## rhombohedral Cd<sub>4</sub>TlAs<sub>3</sub> (R-3m, #166)
r²SCAN results
ΔE<sub>f</sub>: -0.2 eV atom⁻¹

## monoclinic LiBe<sub>4</sub>In<sub>4</sub>Al<sub>5</sub>Si<sub>6</sub>N<sub>20</sub> (Pc, #7)
r²SCAN results
ΔE<sub>f</sub>: -1.1 eV atom⁻¹

## tetragonal HfMoO<sub>4</sub> (I4<sub>1</sub>/a, #88)
r²SCAN+U results
ΔE<sub>f</sub>: -2.9 eV atom⁻¹

## tetragonal Ba<sub>4</sub>CaGe (P4/mmm, #123)
r²SCAN results
ΔE<sub>f</sub>: -0.3 eV atom⁻¹

## zinc-blende rhenium mononitride
r²SCAN results
ΔE<sub>f</sub>: 0.5 eV atom⁻¹

## orthorhombic NiMo<sub>2</sub>O<sub>7</sub> (Pbcn, #60)
r²SCAN+U+rVV10 results
ΔE<sub>f</sub>: -1.7 eV atom⁻¹

## monoclinic Cu<sub>2</sub>Pd<sub>3</sub>Te<sub>4</sub> (Cm, #8)
r²SCAN+rVV10 results
ΔE<sub>f</sub>: -0.2 eV atom⁻¹

## hexagonal GaSi<sub>2</sub>Sb (P6<sub>3</sub>mc, #186)
r²SCAN+rVV10 results
ΔE<sub>f</sub>: 0.0 eV atom⁻¹

## monoclinic Mg<sub>3</sub>RuO<sub>5</sub> (C2/m, #12), without spin polarization
r²SCAN results
ΔE<sub>f</sub>: -2.2 eV atom⁻¹

## rhombohedral ordered Sc<sub>0.5</sub>In<sub>0.5</sub>N (R-3m, #166)
r²SCAN results
ΔE<sub>f</sub>: -1.0 eV atom⁻¹

## Pb3Se4 (Pm-3m)
r²SCAN+rVV10 results
ΔE<sub>f</sub>: -0.3 eV atom⁻¹

## tetragonal LiLuO<sub>2</sub> (I4<sub>1</sub>/amd, #141)
r²SCAN results
ΔE<sub>f</sub>: -3.2 eV atom⁻¹

## monoclinic BeSc<sub>2</sub>SiN<sub>4</sub> (P2<sub>1</sub>, #4)
r²SCAN results
ΔE<sub>f</sub>: -1.6 eV atom⁻¹

## orthorhombic Ti<sub>4</sub>BeN<sub>2</sub> (Cmcm, #63)
r²SCAN results
ΔE<sub>f</sub>: -1.3 eV atom⁻¹

## monoclinic TiGeRuO<sub>6</sub> (P2<sub>1</sub>/c, #14)
r²SCAN results
ΔE<sub>f</sub>: -2.1 eV atom⁻¹

## triclinic La<sub>2</sub>FeS<sub>4</sub> (P-1, #2)
r²SCAN+rVV10 results
ΔE<sub>f</sub>: -1.9 eV atom⁻¹

## cubic Pa<sub>2</sub>PbTe (Fm-3m, #225)
r²SCAN+rVV10 results
ΔE<sub>f</sub>: -0.4 eV atom⁻¹

## orthorhombic LiBe<sub>4</sub>BN<sub>4</sub> (Pmmn, #59)
r²SCAN results
ΔE<sub>f</sub>: -1.0 eV atom⁻¹

## tetragonal La<sub>2</sub>YTi<sub>2</sub>N<sub>6</sub> (I4/mmm, #139)
r²SCAN results
ΔE<sub>f</sub>: -1.7 eV atom⁻¹

## monoclinic V<sub>2</sub>NiH<sub>6</sub> (P2<sub>1</sub>/m, #11)
r²SCAN results
ΔE<sub>f</sub>: -0.2 eV atom⁻¹

## triclinic YBeSiBO<sub>6</sub> (P-1, #2)
r²SCAN results
ΔE<sub>f</sub>: -3.1 eV atom⁻¹

## trigonal Al<sub>6</sub>Ta<sub>2</sub>WO<sub>9</sub> (P321, #150)
r²SCAN results
ΔE<sub>f</sub>: -2.7 eV atom⁻¹

## monoclinic AlNbMoO<sub>7</sub> (C2/m, #12), without spin polarization
r²SCAN+rVV10 results
ΔE<sub>f</sub>: -2.6 eV atom⁻¹

## orthorhombic Sr<sub>3</sub>Al<sub>5</sub>P (Pmmn, #59)
r²SCAN results
ΔE<sub>f</sub>: -0.5 eV atom⁻¹

## Ge3Se7 (P1)
r²SCAN+rVV10 results
ΔE<sub>f</sub>: -0.3 eV atom⁻¹

## Cu3GeO5 (P2/c)
r²SCAN results
ΔE<sub>f</sub>: -1.0 eV atom⁻¹

## orthorhombic ClF<sub>3</sub> (chlorine trifluoride) (Pnma, #62)
r²SCAN results
ΔE<sub>f</sub>: -0.7 eV atom⁻¹

## monoclinic LaAgMgSe<sub>3</sub> (Pc, #7)
r²SCAN+rVV10 results
ΔE<sub>f</sub>: -1.5 eV atom⁻¹

## CuZrSbO5 (Cc)
r²SCAN+rVV10 results
ΔE<sub>f</sub>: -2.1 eV atom⁻¹

## orthorhombic Cs<sub>9</sub>(CN)<sub>2</sub>I<sub>7</sub> (Immm, #71)
r²SCAN results
ΔE<sub>f</sub>: -1.3 eV atom⁻¹

## Cu2Ga2TaSe5 (Cm)
r²SCAN+rVV10 results
ΔE<sub>f</sub>: -0.5 eV atom⁻¹

## trigonal Na<sub>4</sub>WSe<sub>4</sub>S (P3, #143)
r²SCAN results
ΔE<sub>f</sub>: -0.9 eV atom⁻¹